First-principles data

When randomly placed Re atoms on Ta sites in cubic Ta (Im-3m) (3.0 for every 100 atomic sites of the perfect crystal) is calculated with DFT-PBEsol, the atomic RMSD from ideal lattice sites is 0.03 Å and the maximum principal strain of any cell against the equal-volume ideal crystal, uncertainty up to 2 percentage points is 0.3 %.
We ran DFT-PBEsol on randomly placed Ti atoms on Rh sites in cubic Rh (Fm-3m) (5.8 for every 100 atomic sites of the perfect crystal) and found that its atomic RMSD from ideal lattice sites is 0.03 Å and its maximum principal strain of any cell against the equal-volume ideal crystal, uncertainty up to 2 percentage points is 0.1 %.
We ran DFT-PBEsol on randomly placed Ti atoms on Al sites in cubic Al (Fm-3m) (5.8 for every 100 atomic sites of the perfect crystal) and found that its atomic RMSD from ideal lattice sites is 0.05 Å and its maximum principal strain of any cell against the equal-volume ideal crystal, uncertainty up to 2 percentage points is 0.6 %.
When randomly placed Ru atoms on W sites in cubic W (Im-3m) (3.0 for every 100 atomic sites of the perfect crystal) is calculated with DFT-PBEsol, the atomic RMSD from ideal lattice sites is 0.02 Å and the maximum principal strain of any cell against the equal-volume ideal crystal, uncertainty up to 2 percentage points is 0.1 %.
When randomly placed Ag atoms on Ir sites in Ir (Fm-3m) (5.8 per 100 lattice sites) is calculated with DFT-PBEsol, the atomic RMSD from ideal lattice sites is 0.03 Å and the maximum principal strain of any cell against the equal-volume ideal crystal, uncertainty up to 2 percentage points is 0.0 %.
We ran DFT-PBEsol on randomly placed Al vacancies in trigonal Al₃Cu₂ (P-3m1) (10% of Al sites, equivalent to 6.0 per 100 total lattice sites) and found that its atomic RMSD from ideal lattice sites is 0.16 Å and its maximum principal strain of any cell against the equal-volume ideal crystal, uncertainty up to 2 percentage points is 0.8 %.
We ran DFT-PBEsol on randomly placed F atoms on Cu sites in cubic Cu (Fm-3m) (2.9 for every 100 atomic sites of the perfect crystal) (remark: many defects may have changed form on relaxing) and found that its atomic RMSD from ideal lattice sites is 0.09 Å and its maximum principal strain of any cell against the equal-volume ideal crystal, uncertainty up to 2 percentage points is 1.0 %.
When randomly placed Co atoms on Ti sites in orthorhombic TiSi₂ (Fddd) (36% of Ti sites, equivalent to 11.9 per 100 total lattice sites) is calculated with DFT-PBEsol, the atomic RMSD from ideal lattice sites is 0.18 Å and the maximum principal strain of any cell against the equal-volume ideal crystal, uncertainty up to 2 percentage points is 2.2 %.